First-principles data

Within r2SCAN on r2SCAN+rVV10 geometries, a surface O atom (bonded to 2 Hf, and to Zn of the adsorbate; 1.0 Å below the adsorbate-free surface's top heavy atom) beside the adsorbed product of the step O-H* + ZnEt2 → O-ZnEt* + C2H6 on HfO2 (amorphous, 6.7 surface OH per nm²) (at a coverage of 0.84/nm²) (remark: one small patch, and a learned potential made the glass; the product may have lower forms) is found to have a net Bader charge of the oxygen atom in the ground state of -1.30 e and a q_Bader(O) with the core hole (hole charge included) of -0.78 e.

Within r2SCAN meta-GGA, a Si substitutional on La adjacent to a Sr substitutional on La in hexagonal La2O3 in #164 (q = -2) is found to have a Bader effective charge of an individual O atom at a distance of 1.2 Å from the defect center of -1.56 e, a Bader effective charge of an individual O atom at a distance of 2.5 Å from the defect center of -1.42 e, a Bader effective charge of an individual La atom at a distance of 2.9 Å from the defect center of 2.06 e, a Bader charge of one O atom 3.0 Å from the defect center (lower value of the 2 types at that distance) of -1.56 e, a Bader charge on a single O atom at 3.0 Å from the defect centre, the higher of 2 distinct values there of -1.46 e and a Bader effective charge of an individual La atom at a distance of 3.1 Å from the defect center of 2.08 e.

An O atom (in a molecule with no bond to the surface; bonded to P; accepting an H bond from O) of intact adsorbed BuPO3H2 on α-cristobalite SiO2(101) with 2.4 OSiMe3 and 2.4 OH per nm² (coverage 0.61 per nm²) was studied in r2SCAN on r2SCAN+rVV10 geometries (remark: one of several forms of this termination), where its net Bader charge of the oxygen atom in the ground state equals -1.49 e, its q_Bader(O) with the core hole (hole charge included) equals -0.83 e and its number of electrons gained by the adsorbate on core-hole formation from Bader analysis, which overestimates the charge transfer equals 0.11.

Within r2SCAN meta-GGA, an Y substitutional on Hf adjacent to an Y substitutional on Zr in Hf1 O4 Zr1 in #7 (polar orthorhombic phase, alternating Hf/Zr (001) layers, charge state 0) is found to have a Bader effective charge of an individual O atom at a distance of 5.0 Å from the defect center of -0.71 e.

A surface O atom (bonded to Ga, and to Ti of the adsorbate; 0.4 Å below the adsorbate-free surface's top heavy atom) beside the adsorbed product of the step O-TiCl3* + H2O → O-TiCl2(OH)* + HCl (earlier: TiCl4 binds at O-H and loses Cl as HCl) on InGaZnO4 (amorphous, 6.9 surface OH per nm²) (at a coverage of 0.86/nm²) was studied in r2SCAN on r2SCAN+rVV10 geometries (remark: one small patch, and a learned potential made the glass; the surface is metastable, as it has a lower form; the product may have lower forms), where its net Bader charge of the oxygen atom in the ground state equals -1.09 e and its q_Bader(O) with the core hole (hole charge included) equals -0.69 e.

Within r2SCAN on r2SCAN+rVV10 geometries, an O atom (in C6H17HfN2O; bonded to H and Hf, and to Zr of the surface) of the adsorbed product of the step O-Hf(NEtMe)3* + H2O → O-Hf(NEtMe)2(OH)* + HNEtMe (earlier: Hf(NEtMe)4 binds at O-H and loses NEtMe as HNEtMe) on hydroxylated m-ZrO2(-111) at a bridging OH coverage of 4.5 nm⁻² (at a coverage of 0.75/nm²) (remark: the product may have lower forms) is found to have a net Bader charge of the oxygen atom in the ground state of -1.34 e, a q_Bader(O) with the core hole (hole charge included) of -0.84 e and a number of electrons gained by the adsorbate on core-hole formation from Bader analysis, which overestimates the charge transfer of 0.22.

A surface O atom (bonded to 3 In, and to Hf of the adsorbate; 0.2 Å below the adsorbate-free surface's top heavy atom; one of 3 alike) beside reacted HfCl4 (split into Cl3Hf (on In and O) and Cl (on In)) on bare bixbyite In2O3(111) (coverage 0.56 per nm²) was studied in r2SCAN on r2SCAN+rVV10 geometries (remark: other products may be lower), where its net Bader charge of the oxygen atom in the ground state equals -1.29 e, its q_Bader(O) with the core hole (hole charge included) equals -0.81 e and its max–min spread in initial-state O 1s chemical shifts among like atoms equals 0.15 eV.

Within r2SCAN meta-GGA, a Be substitutional on Ga adjacent to a Hf substitutional on Ga in β-Ga2O3 (net charge 0, at one Ga lattice position having 6 O atoms 1.94 to 2.08 Å away and another having 4 O atoms 1.84 to 1.87 Å away) is found to have a Bader effective charge of an individual O atom at a distance of 0.9 Å from the defect center of -1.38 e, a Bader effective charge of an individual O atom at a distance of 1.9 Å from the defect center of -1.40 e, a Bader effective charge of an individual O atom at a distance of 2.4 Å from the defect center of -1.31 e, a Bader effective charge of an individual O atom at a distance of 2.5 Å from the defect center of -1.30 e, a Bader charge of one Ga atom 2.7 Å from the defect center (lower value of the 2 types at that distance) of 1.91 e and a Bader charge on a single Ga atom at 2.7 Å from the defect centre, the higher of 2 distinct values there of 1.99 e.

A N substitutional on O adjacent to a Si substitutional on Y in cubic Y2O3 in #206 (+2 charge state, on the yttrium site with 6 oxygen neighbors between 2.25 and 2.33 Å) was studied in r2SCAN meta-GGA, where its Bader effective charge of an individual O atom at a distance of 2.0 Å from the defect center equals -1.02 e, its Bader effective charge of an individual O atom at a distance of 2.4 Å from the defect center equals -1.59 e, its Bader effective charge of an individual O atom at a distance of 2.6 Å from the defect center equals -1.58 e, its Bader effective charge of an individual O atom at a distance of 2.7 Å from the defect center equals -1.59 e, its Bader effective charge of an individual Y atom at a distance of 2.8 Å from the defect center equals 2.17 e and its Bader effective charge of an individual O atom at a distance of 2.9 Å from the defect center equals -1.42 e.

O on C's site next to S on C's site in 4H-SiC in P63mc (4H polytype, charge +2, on the C site with 4 Si at 1.89 Å, atom: O with 3 Si at 1.76 to 1.95 Å, part of the defect) was studied in r2SCAN meta-GGA, where its net Bader charge on O in the ground state equals -1.69 e.

Within r2SCAN meta-GGA, an additional O atom in a-Ru50Ti50 (in one cell, at the highest saddle of the easiest endless path, with nearby atoms Ti 1.91, Ti 1.96, Ti 2.04, Ru 2.13 Å away) (remark: a learned potential made the glass) is found to have a Bader effective charge of O of -1.27 e, an approximate partial molar volume of oxygen (per atom) of 6.4 Å3 and a displacement of the most displaced host atom (Ru) of 0.32 Å.

A N substitutional on O adjacent to a P substitutional on Si in O4 Si1 Zr1 in #141 (charge 0, atom: O with 1 P at 1.57 Å and 2 Zr at 2.21 to 2.31 Å, 1.6 Å from the defect) was studied in r2SCAN meta-GGA, where its net Bader charge on O in the ground state equals -1.48 e and its shift in the QTAIM atomic charge of O from its value in the defect-free crystal equals 0.00 e.

A surface O atom (bonded to Mo of the adsorbate; 2.1 Å above the adsorbate-free surface's top heavy atom) beside reacted MoF6 (split into F4MoO (with O from the slab, on O and Ti) and 2 × F (on Ti)) on bare r-TiO2(110) (rutile phase) (at a coverage of 0.87/nm²) was studied in r2SCAN on r2SCAN+rVV10 geometries (remark: other products may be lower), where its net Bader charge of the oxygen atom in the ground state equals -0.71 e and its q_Bader(O) with the core hole (hole charge included) equals -0.47 e.

Mg on Sc's site next to Mg on Sc's site in cubic Sc2O3 in Ia-3 (charge 0, on the Sc site with 6 O at 2.08 to 2.16 Å and the Sc site with 6 O at 2.12 Å) was studied in r2SCAN meta-GGA, where its Bader effective charge of an individual O atom at a distance of 1.0 Å from the defect center equals -0.82 e, its Bader effective charge of an individual O atom at a distance of 1.9 Å from the defect center equals -0.83 e, its mean Bader charge per atom for 2 O atoms lying 2.5 Å from the defect center equals -1.41 e, its mean Bader charge per atom for 2 O atoms lying 2.8 Å from the defect center equals -1.42 e, its Bader effective charge of an individual O atom at a distance of 2.9 Å from the defect center equals -1.39 e and its Bader effective charge of an individual O atom at a distance of 3.1 Å from the defect center equals -1.41 e.

Within r2SCAN on r2SCAN+rVV10 geometries, an O atom (bonded to C; O-C 1.15 Å; one of 2 alike) of intact adsorbed dicobalt hexacarbonyl tert-butylacetylene on clean RuAl(110) (at a coverage of 1.00/nm²) (remark: partly dissociated, with a bond stretched by over 18%; at best metastable, as a reacted form is lower; a charge-transfer final state, so the main line may lie higher) is found to have a q_Bader(O) with the core hole (hole charge included) of -0.72 e and a number of electrons gained by the adsorbate on core-hole formation from Bader analysis, which overestimates the charge transfer of 0.95.

An O atom (bonded to Mo, and to Si of the surface) of intact adsorbed MoOCl4 on Si(100)-(2×1), with one H on each dimer atom (coverage 0.85 per nm²) was studied in r2SCAN on r2SCAN+rVV10 geometries (remark: partly dissociated, with a bond stretched by over 18%; at best metastable, as a reacted form is lower; a bond of the surface opens), where its net Bader charge of the oxygen atom in the ground state equals -1.32 e, its q_Bader(O) with the core hole (hole charge included) equals -0.84 e and its number of electrons gained by the adsorbate on core-hole formation from Bader analysis, which overestimates the charge transfer equals 0.18.

A surface O atom (bonded to 2 W, and to Hf of the adsorbate; 0.5 Å above the adsorbate-free surface's top heavy atom) beside the adsorbed product of the step HfCl4 → HfCl3* + Cl* on W(110), with half a layer of O in threefold hollows (2×1) (coverage 0.88 per nm²) was studied in r2SCAN on r2SCAN+rVV10 geometries (remark: the product may have lower forms), where its net Bader charge of the oxygen atom in the ground state equals -1.20 e and its q_Bader(O) with the core hole (hole charge included) equals -0.79 e.

Within r2SCAN meta-GGA, a F substitutional on O adjacent to a Hf substitutional on Al in alpha-Al2O3 in #167 (q = -2) is found to have a Bader effective charge of an individual O atom at a distance of 3.4 Å from the defect center of -1.64 e and a Bader effective charge of an individual O atom at a distance of 3.5 Å from the defect center of -1.67 e.

Within r2SCAN on r2SCAN+rVV10 geometries, a surface O atom (bonded to H and 2 Zn; accepting an H bond from N; 0.4 Å above the adsorbate-free surface's top heavy atom) beside intact adsorbed HNMe2 on hydroxyl-terminated wurtzite ZnO(0001) with bridging OH at a surface density of 5.6 nm⁻² (at a coverage of 0.92/nm²) (remark: the slab has an unscreened polarization field; a bond of the surface opens) is found to have a net Bader charge of the oxygen atom in the ground state of -1.27 e and a q_Bader(O) with the core hole (hole charge included) of -0.79 e.

A surface O atom (bonded to H and Al, and to Zr of the adsorbate; donating an H bond to O; level with the adsorbate-free surface's top heavy atom; one of 2 alike) beside intact adsorbed ZrCl4 on AlN(10-10), with one OH on each top Al and one H on each top N (coverage 1.08 per nm²) was studied in r2SCAN on r2SCAN+rVV10 geometries (remark: the surface is metastable, as it has a lower form), where its net Bader charge of the oxygen atom in the ground state equals -1.49 e and its q_Bader(O) with the core hole (hole charge included) equals -0.91 e.

Si on Al's site next to a vacancy of La in rhombohedral LaAlO3 in R-3c (charge -2, atom: O with 1 Si at 1.79 Å, 1 Al at 1.96 Å and 3 La at 2.52 to 2.75 Å, 1.8 Å from the defect) was studied in r2SCAN meta-GGA, where its net Bader charge on O in the ground state equals -1.56 e and its shift in the QTAIM atomic charge of O from its value in the defect-free crystal equals -0.01 e.

A Be substitutional on In adjacent to an O substitutional on P in zinc blende InP (charge 0, atom: O with 3 In at 2.18 Å, part of the defect) was studied in r2SCAN meta-GGA, where its net Bader charge on O in the ground state equals -1.12 e.

A Re substitutional on Mg in rock salt MgO (charge -1, atom: O with 5 Mg at 1.98 to 2.08 Å and 1 Re at 2.26 Å, 2.3 Å from the defect) was studied in r2SCAN meta-GGA, where its net Bader charge on O in the ground state equals -1.60 e and its shift in the QTAIM atomic charge of O from its value in the defect-free crystal equals 0.07 e.

Within r2SCAN (VASP), oxygen replacing carbon at the intrinsic stacking fault on the (111) plane in C in #227 (q = 0) is found to have a Q_Bader(O), site nearest the fault plane of -1.1 e, a distance from O on the site closest to the fault plane to its nearest C neighbor of 1.429 Å, an off-site shift Δr(O) at the site closest to the fault of 0.33 Å, a net atomic charge of O from Bader analysis, far from the fault of -0.9 e, a shortest nearest-neighbour distance d(O–C) at a site remote from the fault of 1.470 Å and a distance of the O atom from its ideal site in the bulk-like region far from the fault of 0.28 Å.